According to DFT (r2SCAN), a CaPtAl₆(101) slab [P4/mmm] has a surface energy of 1.15 J/m².

At the r²SCAN+rVV10 level, a BaSrMgP₂(011) slab [Cmc2₁] shows a surface energy of 0.79 J/m².

At the r²SCAN+rVV10 level, AgCd₂InS₄ [Cm] shows a volume of 24.6 Å³ per atom.

According to Meep, on r²SCAN, Nd₂Pd₃Pb₅ [Cmc2₁] has a wire-grid extinction ratio at 365 nm of 26.4 dB and a wire-grid transmittance at 365 nm of 67 %.

According to DFT (r2SCAN), a SmTi₄N₆(10-1) slab [C2/m] has a surface energy of 0.42 J/m².

According to hybrid DFT (HSE06), YInTe₂ [R-3m] has a lattice thermal conductivity along a at 300 K by the Boltzmann equation in HSE06 of 1.14 W/(m K), a lattice thermal conductivity along b at 300 K by the Boltzmann equation in HSE06 of 1.14 W/(m K), a lattice thermal conductivity along c at 300 K by the Boltzmann equation in HSE06 of 0.79 W/(m K), a free path beyond which half of the heat is carried at 300 K by the Boltzmann equation in HSE06 of 7.4 nm, a mean lattice thermal conductivity with one isotope of each element at 300 K by the Boltzmann equation in HSE06 of 1.02 W/(m K) and a share of the heat-carrying phonons' scattering that is by four-phonon collisions at 300 K by the Boltzmann equation in HSE06 of 22.7 %.

At the DFT (r2SCAN) level, CsNaGa2H8 [R-3] shows a formation energy of -0.22 eV per atom.

Experimentally, BN (cubic, F-43m) has a density of 3.48 g/cm³ (theoretical full density). Experimentally, BN (phase not stated) has a cohesive energy of 306.13 kcal/mol (single crystal, 0 K). According to r²SCAN+rVV10, boron nitride [Fmm2] has a density of 2.31 g/cm³, an energy above competing phases of -1246 meV/atom and a cohesive energy of 6.93 eV/atom.

According to MPB, on r²SCAN with the gap of HSE06, ordered Ga₀.₅Al₀.₅Sb [R3m] has a least pitch of two waveguides at 1550 nm of 969 nm.

At the DFT (r2SCAN) level, Ti5Mo3 [R-3m] (remark: the magnetic order is undecided) shows a magnetic moment of 0.14 μB per atom.

According to DFT (r2SCAN), KAsTeO₆ [P312] has a shear modulus of 35 GPa and a Young's modulus of 89 GPa.

According to DFT (r2SCAN), Na₂Pd₄Ga₃ [Cmce] has a magnetic moment of 0.00 μB per atom.

At the r²SCAN, from the optical spectrum level, HfPd₂ [I4/mmm] shows a plasma energy of the free electrons of 4.82 eV.

According to DFT (r2SCAN), Hf₅In [P4/mmm] has a magnetic moment of 0.00 μB per atom.

According to phonons at Γ and the response to a field (r²SCAN+rVV10), CdBe4Te5 [I-4m2] has a static permittivity, as AMSET was given it of 9.0 and a polar phonon's effective energy of 28 meV.

According to r²SCAN+rVV10, xenotime-type holmium(III) arsenate has a volume of 12.8 Å³ per atom.